DFT results

| crystal | symmetry | system | functional | remark | result |
|---|---|---|---|---|---|
| cubic C | Fd-3m | B substitutional next to a Ge substitutional, charge 0, spin 1/2, about C3v symmetry | r²SCAN on HSE06 geometries | - | summed spin population Σρ(B) 0.27 electrons; summed spin population Σρ(C) 0.55 electrons; summed spin population Σρ(Ge) 0.17 electrons |
| clean cubic TaN(100) in a distorted geometry | - | surface Ta atom (bonded to 5 N, and to S of the adsorbate; 0.6 Å below the adsorbate-free surface's top heavy atom) beside intact adsorbed MeSH, coverage 0.65 per nm² | r²SCAN+rVV10 | the thin slab distorts; the surface is metastable, as it has a lower form | min. Ta-N bond distance 2.19 Å; d<sub>max</sub>(Ta–N) 2.29 Å; r(Ta_surf–S_ads) 2.62 Å |
| Cl/Au(111) with 13.7 Cl atoms nm⁻² adsorbed on the originally clean surface | - | reaction Cl(g) → Cl(surface), 0.87 nm² cell | r²SCAN+rVV10 | this method missed its lab check; a rebuilt layer, which a real surface needn't reach | mean ΔE<sub>rxn</sub> from zero up to this coverage -2.20 eV |
| free-standing (-111) slab of monoclinic (P21/c) Hf<sub>0.5</sub>Zr<sub>0.5</sub>O<sub>2</sub> with 6 cation layers | - | Hf and Zr in alternate planes, with 2 H2O taken up on each face, doped with 2 Y for Hf and 1 O vacancy per 44 Å² cell, dopants in the outermost cation layer at the face with the higher vacuum level before doping | r²SCAN+rVV10 | this method missed its lab check | segregation energy ΔE<sub>seg</sub> (zero for Y at the film centre, negative = more stable) -0.928 eV per Y |